Computed values

Crystal, Symmetry, Case, Method, Remark, Result
sulphotsumoite (Bi3Te2S), -, electron carriers, HSE06+SOC, -, Seebeck coefficient at 900 K (doping 1e+18 per cm³) 0 μV/K; Seebeck coefficient at 900 K (doping 1e+19 per cm³) -3 μV/K
Cd2BeO3, Cmc21, "interstitial Be, in the growth that favours it most", r2SCAN with HSE06 band edges, further charges may be stable, formation energy with Fermi level in mid gap 0.44 eV
C26H20N2S6, P-1, -, r2SCAN+rVV10 shifted to the HSE06 gap, -, computed onset above band gap 0.17 eV
ordered Hf0.25Zr0.75O2, P1, Mn on the Hf site, r2SCAN with HSE06 band edges, -, transition level above valence band (0/-1) 2.34 eV; transition level below conduction band (0/-1) 3.20 eV; transition level above valence band (-1/-2) 3.08 eV; transition level below conduction band (-1/-2) 2.46 eV
YPtCuGe2, I-4m2, -, DFT (r2SCAN), -, field gradient Vzz (Pt) -3.66 ×10²¹ V/m²; field gradient's asymmetry (Pt) 0.00
SrLaZn3, Cmcm, -, DFT (r2SCAN), -, formation energy -0.26 eV per atom
Mo(110) on LaScO3(010) (orthorhombic perovskite structure), -, -, r2SCAN+rVV10, this method failed a lab check: a work of adhesion's change between two substrates, work of separation 1.36 J/m²; work of adhesion (at most twice the metal's surface energy) 1.36 J/m²; contact angle 127 degrees
CuNb13O33, C2/m, -, HSE06+SOC, -, undoped carriers of each sign (900 K) 1.2e+15 per cm³